* MgGeN$_2$ (magnesium germanium nitride) (R3m, #160), +3% (10$\bar{1}$0) biaxial strain, out-of-plane dimension fixed: PBEsol strain energy per atom 20.53 meV per atom, average in-plane stress (tensile positive) 8.553 GPa
* CaPt3B (P4mm): HSE06 D(E) averaged from about 0.2 eV below to about 0.2 eV above E$_F$ 0.269 states/eV per atom
* ScSbCr$_2$O$_6$ (R3, #146): PBEsol+DMFT (remark: not the ground state) largest long-lived d-shell local moment in the paramagnetic state 2.898 μB, largest unscreened (instantaneous) d-shell local moment 3.038 μB
* Ir$_2$In$_2$Al (C2/m, #12): PBEsol mean atomic volume 18 A^3/atom
* CsNdS2 (P63/mmc): r2SCAN mean atomic volume 31 A^3/atom
* La$_2$Br$_4$ICl (Amm2, #38): r2SCAN mean atomic volume 34 A^3/atom
* CrP (chromium phosphide) (I4$_1$md, #109): r2SCAN D(E) averaged from about 0.2 eV below to about 0.2 eV above E$_F$ 0.883 states/eV per atom, average electron speed at the Fermi level 2.481 10⁵ m/s
* CrAgTe4 (P2/m): HSE06 (remark: not the ground state) D(E) averaged from about 0.2 eV below to about 0.2 eV above E$_F$ 0.188 states/eV per atom, spin polarization P close to the Fermi level 10.39 %, largest on-site spin moment 3.402 μB
* Cd$_2$ZnSSe$_2$ (P3m1, #156): Stillinger-Weber (force field) lowest zone-center optical phonon frequency (negative if imaginary) 67.28 1/cm
* MgCdZn2Te4 (Amm2): LDA hole eff. mass (directional harmonic avg.) 0.223 m0
* Ta3GeC (Cmcm): r2SCAN D(E) averaged from about 0.2 eV below to about 0.2 eV above E$_F$ 0.369 states/eV per atom
* SrTiSb (I4/mmm, #139), +1% (110) biaxial strain, out-of-plane dimension fixed: r2SCAN D(E) averaged from about 0.2 eV below to about 0.2 eV above E$_F$ 0.957 states/eV per atom, strain energy per atom 1.893 meV per atom, average in-plane stress (tensile positive) 1.068 GPa
* Ca$_4$PBr$_5$ (C2/m, #12): r2SCAN polycrystalline transverse sound velocity 2.136 km s⁻¹, Θ$_D$ (elastic) 225.2 K
* MgAuCuGa (F$\bar{4}$3m, #216): LDA (VWN) D(E) averaged from about 0.2 eV below to about 0.2 eV above E$_F$ 0.233 states/eV per atom, average electron speed at the Fermi level 11.99 10⁵ m/s
* Ag$_2$Te (silver telluride) (Cmcm, #63): PBEsol modulus of rigidity (Hill average) 11.15 GPa, modulus of elasticity (Hill average) 29.88 GPa, isotropic Poisson ratio (VRH) 0.340, longitudinal wave speed c$_L$ in a polycrystal 2.460 km s⁻¹, polycrystalline transverse sound velocity 1.210 km s⁻¹, Θ$_D$ (elastic) 138.4 K [expt.: Ag2Te (α, monoclinic, P21/c): Debye temperature = 150 K (80 K)]
* BaSrNi$_4$ (Immm, #71): PBEsol lowest zone-center optical phonon frequency (negative if imaginary) 77.53 1/cm
* Ge$_2$S$_3$ (R$\bar{3}$, #148): HSE06 calculated minimum direct energy gap 1.042 eV
* LaAuZn$_2$ (R3m, #160): HSE06 calculated bandgap energy 0.0 eV
* Cu$_2$PtNi (Pmmm, #47), with the lattice vectors of Ru$_2$PtNi: PBEsol mean nearest-neighbour distance 2.565 angstrom, mean Cu-site bond distance (CN = 12) 2.646 angstrom
* NiIr3Co4 (C222): r2SCAN+rVV10 mean atomic volume 12 A^3/atom
* Nb$_3$Ni (Pm$\bar{3}$n, #223): HISS calculated bandgap energy 0.0 eV
* Si$_3$GeO$_8$ (P1, #1): HSE06 highest Gamma-point phonon wavenumber of the calculated cell 1192 1/cm, GeO$_2$–SiO$_2$ mixing energy (Ama2 endmembers as reference) 5.829 meV per atom
* SrZn$_2$GaSi (I4mm, #107): r2SCAN mean atomic volume 19 A^3/atom
* BeO (beryllium oxide) (F$\bar{4}$3m, #216): AM05 highest Gamma-point phonon wavenumber of the calculated cell 911.6 1/cm